Simulation summary

| Crystal | Space group | Theory | Remark | Result |
|---|---|---|---|---|
| YRh4Al8 | I4/mmm | r²SCAN | - | Y 4d PDOS per atom integrated over occupied states 2.2; centroid of the occupied Y 4d PDOS (EF = 0) -2.49 eV; Rh 4d PDOS per atom integrated over occupied states 8.5; centroid of the occupied Rh 4d PDOS (EF = 0) -2.95 eV; Al 3p PDOS per atom integrated over occupied states 2.1; centroid of the occupied Al 3p PDOS (EF = 0) -3.75 eV |
| BaSrGe | Pnma | r²SCAN | - | formation energy per atom -0.7 eV atom⁻¹ |
| CsNaN₄ | I4₁/amd | r²SCAN | - | optical absorption per unit volume of a small spherical particle in water between 400 and 700 nm 1.7 μm²/μm³; optical absorption per unit volume of a small spherical particle in water between 700 and 1350 nm 50 μm²/μm³ |
| ScCo₂Si₂ | I4/mmm | r²SCAN | - | Sc 3d PDOS per atom integrated over occupied states 1.9; centroid of the occupied Sc 3d PDOS (EF = 0) -2.43 eV; Co 3d PDOS per atom integrated over occupied states 8.0; centroid of the occupied Co 3d PDOS (EF = 0) -2.18 eV; Si 3p PDOS per atom integrated over occupied states 3.1; centroid of the occupied Si 3p PDOS (EF = 0) -3.98 eV |
| BaPtTaO₆ | P312 | r²SCAN | - | worst-axis ρ0λ 832 ×10⁻¹⁶ Ω m²; charge-current spin polarization Pj -99 % |
| CsK₃Cd₂Pb₂ | Pm | r²SCAN shifted to the HSE06 gap | - | theoretical blueshift of the absorption onset from the bandgap 0.36 eV; direct optical absorption onset E_onset at 10 μm⁻¹ 1.42 eV; direct contribution to the absorption coefficient at 589 nm 73 per μm; limiting efficiency of a 0.5-micrometre-thick solar cell based on the direct absorption spectrum 4.2 % |
| Cs₃Y₃NpSe₈ | R3̄m | HSE06 | - | theoretical E_gap 2.2 eV |
| AmCd₃P₃ | P6₃/mmc | r²SCAN | - | DOS(EF) (with SOC) 0.34 per eV per atom |
| Ca₂RhZn₆ | P3̄m1 | r²SCAN | - | average QTAIM charge of Ca 1.36 e; average QTAIM charge of Rh -1.16 e; average QTAIM charge of Zn -0.26 e |
| Ni₂PtAu | P4/nmm | r²SCAN | - | imaginary part of the interband dielectric function at 0.5 eV 110; imaginary part of the interband dielectric function at 0.75 eV 57; imaginary part of the interband dielectric function at 1 eV 39; imaginary part of the interband dielectric function at 1.25 eV 30; imaginary part of the interband dielectric function at 1.5 eV 24; imaginary part of the interband dielectric function at 2 eV 17 |
| CrMn₃Ge | Cm | r²SCAN | - | Cr 3d PDOS per atom integrated over occupied states 5.1; centroid of the occupied Cr 3d PDOS (EF = 0) -2.45 eV; Mn 3d PDOS per atom integrated over occupied states 5.6; centroid of the occupied Mn 3d PDOS (EF = 0) -3.25 eV; Ge 4s PDOS per atom integrated over occupied states 1.5; centroid of the occupied Ge 4s PDOS (EF = 0) -9.56 eV |
| EuAuAl | Pnma | r²SCAN | - | average volume per atom 22 A^3/atom |
| Cs2YbP2O7 | Cm | r²SCAN | - | theoretical direct gap Eg^dir 0.19 eV; theoretical E_gap with SO coupling 0.00 eV |
| KSbO₃ | R3̄ | r²SCAN | - | shear modulus 36.9 GPa; elastic modulus (E) 95.4 GPa; Poisson's ratio ν 0.29; D_calc 4.50 g/cm^3; bulk modulus 70.3 GPa; universal anisotropy 1.5 |
| K₂SrBr₄ | Pbam | r²SCAN+rVV10 | - | average volume per atom 36 A^3/atom |
| LiTa₂Ru₃ | P4/mmm | r²SCAN | - | average volume per atom 15 A^3/atom |
| La₃PdAu₂ | Cmmm | r²SCAN | - | imaginary part of the interband dielectric function at 0.5 eV 43; imaginary part of the interband dielectric function at 0.75 eV 23; imaginary part of the interband dielectric function at 1 eV 16; imaginary part of the interband dielectric function at 1.25 eV 14; imaginary part of the interband dielectric function at 1.5 eV 12; imaginary part of the interband dielectric function at 2 eV 16 |
| Ag2Br2F | Pnma | HSE06 | - | theoretical E_gap 0.0 eV |
| C2HO2Cl3 | P21/c | r²SCAN+rVV10 | - | C 2p PDOS per atom integrated over occupied states 2.0; normalized first moment of the occupied C 2p projected density of states about the VBM -5.81 eV; H 1s PDOS per atom integrated over occupied states 0.4; normalized first moment of the occupied H 1s projected density of states about the VBM -8.17 eV; O 2p PDOS per atom integrated over occupied states 4.7; normalized first moment of the occupied O 2p projected density of states about the VBM -3.59 eV |
| Ba₄Ru₃O₁₀ | I4/mmm | r²SCAN | - | average volume per atom 14 A^3/atom |
| Cu₆RhF₁₂ | R3̄ | r²SCAN | - | net spin moment 0.2 μB/atom |
| Sc₂NiZn₁₆ | R3m | r²SCAN | - | mean Bader basin volume V_Bader of Sc 12.8 Å³; mean Bader basin volume V_Bader of Ni 14.5 Å³; mean Bader basin volume V_Bader of Zn 14.9 Å³ |
| Zr2O3 | Pnma | r²SCAN | - | average volume per atom 11 A^3/atom |
| ScMnSi | P4/nmm | r²SCAN | metallic, and in good metals electrons carry most of the heat | B/G ratio 1.42; longitudinal sound velocity vL 6.57 km s⁻¹; vt 3.96 km s⁻¹; mean sound speed 4.38 km s⁻¹; Debye temperature (ΘD) 510 K; κ_min 1.2 W m-1 K-1 |
| ThPu₂I₆ | R3m | HSE06 | - | theoretical direct gap Eg^dir 0.29 eV |
| Ba₂Mg₃Zn₄ | Cmce | r²SCAN | - | worst-axis ρ0λ 28.6 ×10⁻¹⁶ Ω m² |
| C₁₇H₁₅NO₄S | P1̄ | r²SCAN+rVV10 | - | energy offset between the first and second valence bands 0.01 eV |
| Sc2InSe4 | Cmcm | r²SCAN | - | PDOS(EF) of scandium 3d orbitals per eV per atom of Sc 0.31; PDOS(EF) of indium 5s orbitals per eV per atom of In 0.69; PDOS(EF) of indium 5p orbitals per eV per atom of In 0.047; PDOS(EF) of selenium 4p orbitals per eV per atom of Se 0.14 |
| K2NaAlBi2 | Ibam | HSE06 | - | theoretical E_gap 1.1 eV |
| LiDyO₂ | Pnma | r²SCAN | - | mh* along b 3.3 m_e; m*h,a 3.5 m_e; hole mass parallel to the c-axis 5.7 m_e |
| PbMgCr₂O₈ | P3̄m1 | r²SCAN | - | DOS effective mass md* of the conduction band 3.8 m_e; Nc at room temperature 1.8e+20 cm⁻³; energy difference between the first and second conduction bands 0.00 eV; hole effective mass 2.3 m_e; density of states effective mass of holes 4.1 m_e; effective density of states in the valence band at room temperature 2e+20 cm⁻³ |
| Ca₃Mg₂Au₂P₄ | P3̄m1 | r²SCAN | - | formation energy per atom -1.1 eV atom⁻¹ |